Simulation summary

bare Mo(110), surface Mo atom (bonded to 10 Mo, and to C of the adsorbate; level with the adsorbate-free surface's top heavy atom; one of 6 alike) beside reacted InMe3 (split into CH3In (on Mo) and 2 × CH3 (on Mo)), coverage 0.89 per nm² | RPBE ΔSCF on r2SCAN+rVV10 geometries (remark: its lab check passed, but had no case like this; other products may be lower) | BE(Mo 3d5/2) relative to the Fermi edge with single-line experimental calibration 227.73 eV | Mo 3d5/2 CLS relative to the substrate component -0.17 eV